Simulation summary

crystal & symmetry & case & theory & remark & electron effective mass [m_e] \\
\hline
α-titanium nitride bromide & Pmmn & ε$_{biax}$ = +0.75% in the (001) plane & DFT (LDA) & doubtful: the result may have an error that comes from the set-up or the analysis & 0.22 \\